- Zr2AlSi (space group P21/m): r²SCAN absorption cross section per unit volume of a small sphere in water from 400 to 700 nm 14 μm²/μm³, absorption cross section per unit volume of a small sphere in water from 700 to 1350 nm 5.9 μm²/μm³